Simulation summary

isolated neutral B–Ta atom pair, lowest-energy state found, zero impact parameter, as a function of c.m. collision energy by scalar-relativistic Hartree-Fock (remark: not checked against measurements; lacks spin-orbit coupling, which matters here) => classical turning point at 1 eV 1.636 Å, classical turning point at 3 eV 1.509 Å, classical turning point at 10 eV 1.296 Å, classical turning point at 30 eV 1.068 Å, classical turning point at 100 eV 0.823 Å, classical turning point at 300 eV 0.613 Å
isolated neutral Cs–La atom pair, lowest-energy state found, zero impact parameter, as a function of c.m. collision energy by scalar-relativistic Hartree-Fock (remark: not checked against measurements) => classical turning point at 1 eV 2.999 Å, classical turning point at 3 eV 2.573 Å, classical turning point at 10 eV 2.155 Å, classical turning point at 30 eV 1.787 Å, classical turning point at 100 eV 1.397 Å, classical turning point at 300 eV 1.053 Å
an isolated pair of neutral Ni and La atoms, lowest electronic state found, head-on collision, by centre-of-mass energy by scalar-relativistic MP2 (remark: not checked against measurements; far from CCSD(T), as second order isn't enough) => classical turning point at 1 eV 1.610 Å, classical turning point at 3 eV 1.562 Å, classical turning point at 10 eV 1.453 Å
isolated neutral Y–Ba atom pair, lowest-energy state found, zero impact parameter, as a function of c.m. collision energy by scalar-relativistic CCSD(T) (remark: not checked against measurements) => classical turning point at 10 eV 1.938 Å, classical turning point at 30 eV 1.626 Å, classical turning point at 100 eV 1.284 Å, classical turning point at 300 eV 0.982 Å, classical turning point at 1000 eV 0.708 Å, classical turning point at 3000 eV 0.504 Å
isolated neutral Sb–La atom pair, lowest-energy state found, zero impact parameter, as a function of c.m. collision energy by scalar-relativistic r2SCAN (remark: not checked against measurements; r2SCAN's free La atom has a configuration that isn't the lowest in CCSD(T)) => classical turning point at 1 eV 2.170 Å, classical turning point at 3 eV 2.082 Å, classical turning point at 10 eV 1.892 Å, classical turning point at 30 eV 1.633 Å, classical turning point at 100 eV 1.304 Å
isolated neutral Zn–Pb atom pair, lowest-energy state found, zero impact parameter, as a function of c.m. collision energy by scalar-relativistic ωB97M-V (remark: not checked against measurements) => classical turning point at 300 eV 0.921 Å, classical turning point at 1000 eV 0.678 Å, classical turning point at 3000 eV 0.4996 Å
an isolated pair of neutral Y and Cd atoms, lowest electronic state found, head-on collision, by centre-of-mass energy by scalar-relativistic Hartree-Fock (remark: not checked against measurements) => classical turning point at 1000 eV 0.689 Å, classical turning point at 3000 eV 0.4846 Å
isolated neutral Zn–Sb atom pair, lowest-energy state found, zero impact parameter, as a function of c.m. collision energy by scalar-relativistic ωB97M-V (remark: not checked against measurements) => classical turning point at 1 eV 2.118 Å, classical turning point at 3 eV 1.906 Å, classical turning point at 10 eV 1.644 Å, classical turning point at 30 eV 1.386 Å, classical turning point at 100 eV 1.112 Å, classical turning point at 300 eV 0.882 Å
an isolated pair of neutral Tc and Pd atoms, lowest electronic state found, head-on collision, by centre-of-mass energy by scalar-relativistic MP2 (remark: not checked against measurements) => classical turning point at 30 eV 1.372 Å, classical turning point at 100 eV 1.134 Å, classical turning point at 300 eV 0.915 Å, classical turning point at 1000 eV 0.691 Å, classical turning point at 3000 eV 0.4912 Å
isolated neutral Na–Hf atom pair, lowest-energy state found, zero impact parameter, as a function of c.m. collision energy by scalar-relativistic CCSD(T) (remark: not checked against measurements) => classical turning point at 300 eV 0.733 Å, classical turning point at 1000 eV 0.522 Å, classical turning point at 3000 eV 0.3585 Å
isolated neutral Nb–Tc atom pair, lowest-energy state found, zero impact parameter, as a function of c.m. collision energy by scalar-relativistic CCSD(T) (remark: not checked against measurements; less sure, as one determinant describes the pair poorly) => classical turning point at 1 eV 1.572 Å, classical turning point at 3 eV 1.535 Å, classical turning point at 10 eV 1.447 Å, classical turning point at 30 eV 1.309 Å, classical turning point at 100 eV 1.105 Å
isolated neutral C–Sn atom pair, lowest-energy state found, zero impact parameter, as a function of c.m. collision energy by scalar-relativistic MP2 (remark: not checked against measurements) => classical turning point at 1000 eV 0.4253 Å, classical turning point at 3000 eV 0.2712 Å